Computed values

Calculations on Zr6C3N2 (space group No. 12) with SG4 (remark: doubtful: it includes the strain energy of another functional's geometry) yield a formation energy of -1.30 eV per atom.